Simulation summary

According to harmonic transition-state theory on r²SCAN+rVV10//rev-vdW-DF2, the reaction H2O* + Cl* → HCl* + OH* on Mo(110) precovered with 5.3 Cl per nm² (supercell area of 1.12 nm²) (remark: the same calculation in rev-vdW-DF2 missed its lab check on clean surfaces' barriers; an adsorbed state may be short-lived; the saddle has no imaginary mode on a rigid slab; the layer rearranges into a higher form than its reference, and a lower one may exist) has a log10 of the reverse rate constant in s⁻¹ at 300 °C, per site at unit coverages of 10.2. According to harmonic transition-state theory on optB88-vdW//rev-vdW-DF2, CH2CHCHC(ads) → CHCHCHC(ads) + H(ads) on Al/Cu-terminated θ-CuAl2(101) (remark: the same calculation in rev-vdW-DF2 missed its lab check on barriers) has a log10 of the reverse rate constant in s⁻¹ at 300 °C, per site at unit coverages of 6.4. At the harmonic transition-state theory on RPBE//rev-vdW-DF2 level, the reaction Rh(MeCp)* + O* → Rh* + cyclo[C(CH3)(O)CHCHCHCH]* on Rh(100) (remark: the saddle is only one stage's, and another may be higher; DFT didn't follow the whole path) shows a log10 of the reverse rate constant in s⁻¹ at 300 °C, per site at unit coverages of 3.8. At the harmonic transition-state theory on RPBE//rev-vdW-DF2 level, the dissociation of adsorbed OH into adsorbed H and O on Si/Ti-terminated Ti5Si3(0001) (remark: the program warned about an electronic state; an adsorbed atom has sunk below the surface) shows a log10 of the reverse rate constant in s⁻¹ at 300 °C, per site at unit coverages of -8.7. According to harmonic transition-state theory on rev-vdW-DF2, the elementary step SiI3N(CH3)2* → N(CH3)2* + SiI3* over the Si termination of hexagonal MoSi2(10-11) (remark: this method missed its lab check on barriers; the surface itself rearranges; an adsorbate has partly split) has a log10 of the reverse rate constant in s⁻¹ at 300 °C, per site at unit coverages of -8.9. According to harmonic transition-state theory on RPBE//rev-vdW-DF2, the reaction H2* → 2 H* on Al-terminated Al3Ta(110) precovered with 6.5 I per nm² (1.4 nm² cell) (remark: the surface itself rearranges; the layer rearranges into a lower form than its reference; the layer has a lower arrangement that the search missed; the layer rearranges into a higher form than its reference, and a lower one may exist; the saddle is mainly another motion than the bond's breaking) has a log10 of the reverse rate constant in s⁻¹ at 300 °C, per site at unit coverages of 4.7. At the harmonic transition-state theory on optB88-vdW//rev-vdW-DF2 level, the decomposition of Si3H8* into SiH3SiH2SiH2* and H* over Si-terminated C54 TiSi2(111) with N(CH3)2 preadsorbed at 3.7 × 10¹⁴ cm⁻² (supercell area of 1.36 nm²) (remark: the same calculation in rev-vdW-DF2 missed its lab check on clean surfaces' barriers; the layer rearranges into a higher form than its reference, and a lower one may exist; an adsorbed state may be short-lived; the surface itself rearranges) shows a log10 of the reverse rate constant in s⁻¹ at 300 °C, per site at unit coverages of 2.3. At the harmonic transition-state theory on rev-vdW-DF2 level, the reaction Si3H8* → SiH3SiH2SiH2* + H* on Si-terminated IrSi(011) (axes b < a < c) precovered with 2.5 CH2CHCH2 per nm² (supercell area of 1.57 nm²) (remark: this method missed its lab check on clean surfaces' barriers; the layer rearranges into a higher form than its reference, and a lower one may exist; an adsorbate has partly split; an adsorbed state may be short-lived; the saddle has no imaginary mode on a rigid slab; the saddle is mainly another motion than the bond's breaking) shows a log10 of the reverse rate constant in s⁻¹ at 300 °C, per site at unit coverages of -2.2.